First-principles data

When a Zn atom (bonded to 5 O; 2.53 Å from the defect) at interstitial H (charge -1; as H on metal; nearest metals Ga at 1.6 Å, Zn at 1.8 Å, Zn at 2.5 Å, Ga at 2.6 Å and Zn at 2.7 Å) in amorphous InGaZnO4 (cooled at 3 K/ps) is calculated with HSE06 on r²SCAN geometries (remark: such values missed their lab check; a learned potential made the glass; usually not the lowest form at this charge), the quadrupole coupling C_Q of ⁶⁷Zn is 17.3 MHz.
When the etch step (*O)Si(OH)3 + H2O(g) + H2O(g) → *OH + H2O(g) + Si(OH)4(g) (H2O breaking the last Si-O back bond, with a second H2O as the proton's relay; once the site has reacted with 1 H2O) on α-quartz SiO$_{2}$(0001) surface with 9.7 geminal OH groups per nm² (simulation box with 1.44 nm² in-plane area) is calculated with HSE06-D3(BJ)//r²SCAN+rVV10 (remark: not checked against measurements; a better way to the gas may need less), the desorption energy of both gaseous products is 2.17 eV.
When the reaction Hf* + 4 F* + PMe3(g) → Hf vacancy + HfF4(PMe3)(g) at a top Hf atom (originally bonded to already come out onto the surface, 6.3 Å from its site, and has 6 F) on fluorine-terminated m-HfO$_{2}$($\bar{1}$11) with a F surface density of 18.3 nm⁻² (on a reconstructed surface, cell area 1.31 nm²) is calculated with HSE06-D3(BJ)//r²SCAN+rVV10 (remark: not checked against measurements; the surface has many rebuilt forms, and lower ones may exist; the surface is metastable, as it has a lower form), the overall reaction energy per atom removed is 1.67 eV.
When substitutional germanium adjacent to a nitrogen interstitial defect in silicon-I (charge 0, spin 1/2, about Cs symmetry, nucleus: Si with 1 N at 1.77 Å and 4 Si at 2.33 to 2.66 Å, 2.66 Å from the atom with the most spin) is calculated with DD-PBE0 on HSE06 geometries, the net spin on the atom (in its Voronoi cell) is 0.026 electrons.
We ran ωB97M-V//ωB97X-D3(BJ) on the dissociative attachment process e + TiF$_{4}$(C$_{2}$H$_{4}$) → F⁻ + TiF$_{3}$(C$_{2}$H$_{4}$) in the gas phase (remark: not checked against measurements) and found that its thermochemical threshold energy at 0 K is 1.82 eV.
When the reaction MoO2Cl2* + SiH3* → MoO2Cl* + SiH3Cl* on Mo(321) is calculated with RPBE//rev-vdW-DF2 (remark: only an estimate, as no saddle converged; further bonds break past the saddle), the activation barrier from the separately adsorbed reactants is 1.74 eV.
We ran r²SCAN+rVV10//rev-vdW-DF2 on the H-transfer step from adsorbed BHCl to the Ni(111) surface, BHCl* → BCl* + H* (remark: the same calculation in rev-vdW-DF2 missed its lab check) and found that its activation barrier from the adsorbed reactant is 0.07 eV.
We ran r²SCAN+rVV10 on rescaled rev-vdW-DF2 geometries on P in place of one Ru atom 4.6 Å below the Ru(10-10) surface (remark: the same calculation in rev-vdW-DF2 missed its lab check on pure metals) and found that its substitution energy (P taken from gaseous PH3 minus 3/2 H2, Ru returned to solid Ru) is 0.46 eV.
When Mo(CO)6 adsorbed on a full inhibitor layer of trichloro(propyl)silane (bound by Si(nPr)Cl3 + H* → SiC3H7Cl2* + HCl; 2.6 per nm²) on a-Si$_{3}$N$_{4}$ slab terminated by NH$_{2}$ (4.3 nm⁻²) and NH (4.3 nm⁻²) (1.16 nm² of surface per supercell) is calculated with r²SCAN+rVV10 (remark: one patch of a glass that a learned potential made; the slab has a lower form), the shortest distance from the molecule's O to an inhibitor's H is 2.52 Å, the height of the precursor's Mo above the undisturbed layer's top heavy atom is 1.2 Å and the net Bader charge of the adsorbed molecule is -0.03 e.
We ran r²SCAN+rVV10 on SiI$_{4}$-adsorbed hydroxylated α-Al$_{2}$O$_{3}$ (0001) surface, 15.3 bridging OH groups/nm² (molecularly adsorbed at 0.73 per nm²) and found that its deformation energy of the surface is 0.01 eV, its deformation energy of the adsorbate is 0.00 eV, its interaction energy of the deformed adsorbate and surface is -0.62 eV, its nonlocal dispersion term of the adsorption energy is -0.42 eV, its zero-point energy change on adsorption is 0.01 eV and its highest harmonic wavenumber of the adsorbate is 405 cm-1.
When the reaction SiH2* → SiH* + H* on W(110) is calculated with optB88-vdW//rev-vdW-DF2 (remark: not checked against measurements), the reaction energy (each species adsorbed separately) is -0.43 eV.
When an adlayer of atomic O on Si-terminated PtSi(011) (axes b < a < c) (1.58 nm² cell) is calculated with optB88-vdW//rev-vdW-DF2 (remark: not checked against measurements), the mean formation energy per adsorbate (0.6 per nm², against O2(g)) is -2.75 eV.
We ran ωB97M-V//ωB97X-D3(BJ) on the product complex of the gas-phase protolysis NiCp2 + CH3OH → Ni(CH3O)Cp + CpH (2S+1 = 3) (remark: not checked against measurements) and found that its enthalpy at 298 K relative to the separated reactants is 56.7 kJ/mol.
When a Pca2_1 ZrO$_{2}$ (100) slab in vacuum (6 cation layers) (polar along c, each face carrying 4 H$_{2}$O per 26 Å² surface cell) is calculated with r²SCAN+rVV10 (remark: not checked against measurements), the energy relative to the bulk monoclinic (P21/c) phase and free H2O at 0 K is -248.2 meV per cation and the energy of the crystal that it was cut from relative to the bulk monoclinic (P21/c) phase is 34.8 meV per cation.
We ran LC-ωPBE-D3(BJ)/SMD//B3LYP-D4 on the aqueous cleavage of the Si-Si bond of SiH2(OH)-SiH2PH2 (a cluster model of phosphorus-doped silicon) by water (extra explicit H2O: 3, medium: pure water, path: associative, not the lowest found) (remark: this method missed its lab check) and found that its Gibbs energy barrier at 25 °C (largest rise from the reactants or any minimum reached first) is 117.3 kJ/mol.